Calculated properties

a-InGaZnO4 (low density, 5.24 g/cc), Ga atom (with a share of the trapped electrons; neighbours O at 1.90, 1.92 and 1.96 Å; nearest metal In at 2.70 Å; 2.69 Å from the defect) at interstitial H (charge -1; as a hydroxyl; nearest metals Zn at 2.4 Å, Zn at 2.4 Å, Ga at 2.7 Å, In at 3.0 Å and Zn at 3.4 Å); HSE06 ΔSCF on r2SCAN geometries (remark: not checked against measurements; a learned potential made the glass; metals trap two of the electrons, and in HSE06 such forms are almost never as stable as charge +1; includes a lasting rearrangement of the glass; without the cell's charged background, about 0.2 eV higher per unit of positive charge); core-electron binding energy shift ΔCEBE of Ga 2p from the Ga mean in the defect-free film: -0.47 eV
amorphous Ga2O3, Ga atom (neighbours O at 1.84, 1.92, 1.97 and 2.02 Å; H at 1.71 Å; nearest metal Ga at 2.87 Å; 1.7 Å from the defect) at an O vacancy holding one H (charge +1; as H on metal; the missing O was bonded to 3 Ga; nearest metals Ga at 1.7 Å, Ga at 1.9 Å, Ga at 2.5 Å, Ga at 3.1 Å and Ga at 3.5 Å); r2SCAN ΔSCF (remark: not checked against measurements; a learned potential made the glass; without the cell's charged background, about 0.2 eV higher per unit of positive charge); core-electron binding energy shift ΔCEBE of Ga 2p from the Ga mean in the defect-free film: 0.53 eV